Task: estimate the DFT-r2SCAN result for CaTl2P2O6 [R-3m].
Answer: average Tl Bader charge 0.80 e, average Ca Bader charge 1.68 e, average P Bader charge 3.03 e and average O Bader charge -1.56 e

Q: What does DFT-r2SCAN give for Ta5Si [Cmmm]?
A: The formation enthalpy is -0.16 eV per atom.
Experiment gives Ta5Si (phase not stated) a formation enthalpy of -135 kJ/mol (298 K).

Task: estimate the r²SCAN+rVV10 result for C14H10ClP [P2_1].
Answer: minimum C–H interatomic distance 1.08 Å, C–C nearest-neighbor distance 1.38 Å, minimum C–P interatomic distance 1.89 Å and minimum P–Cl interatomic distance 2.10 Å

Q: What does DFT-r2SCAN give for LaIrCuGe2 [I-4m2]?
A: The maximum ρλ over the transport axes is 19.0 ×10⁻¹⁶ Ω m².

Q: What does r²SCAN + SOC give for AgLiS [Fddd]?
A: The valence-band spin splitting is 0.00 meV, the valence-band spin-splitting constant is 0.00 eV Å, the spin splitting of the conduction band is 0.00 meV and the spin-splitting parameter α of the conduction band is 0.00 eV Å.

Q: What does r²SCAN+U+rVV10 shifted to the HSE06 gap give for CoCaRbBr5 [C2/c]?
A: The refractive index n (λ → ∞) is 1.72, the ion-clamped dielectric constant is 2.97, the real part of the complex refractive index at 589 nm is 1.76, the birefringence Δn at long wavelengths is 0.025, the birefringence at a wavelength of 589 nm is 0.028 and the Vd is 32.

Q: What does r²SCAN+rVV10 give for Sr2GaSnAs [P21/m]?
A: The Sr-4d N(EF) per eV per Sr atom is 0.032, the Ga-4s N(EF) per eV per Ga atom is 0.002, the Ga-4p N(EF) per eV per Ga atom is 0.055, the Sn-5s N(EF) per eV per Sn atom is 0.00, the Sn-5p N(EF) per eV per Sn atom is 0.013 and the As-4s N(EF) per eV per As atom is 0.00.

Task: estimate the DFT-r2SCAN result for Al4AuScGe2 [R-3m].
Answer: mean atomic volume 18.9 Å³/atom